DFT results

rev-vdW-DF2 predicts that NH3 adsorbed on bare Ni(111) (coverage 1.20 per nm², intact) has a shortest N(adsorbate)-Ni(surface) bond length of 2.01 angstrom.
rev-vdW-DF2 gives SiClN(CH3)2 on Ni-terminated delta-Ni2Si(100) (axes b < a < c) a shortest adsorbate-to-substrate N–Ni bond distance of 2.03 angstrom, a shortest adsorbate-to-substrate Si–Ni bond distance of 2.19 angstrom, an intra-adsorbate C–N bond length of 1.48 angstrom, an intra-adsorbate N–Si bond length of 1.81 angstrom and an intra-adsorbate Si–Cl bond length of 2.11 angstrom.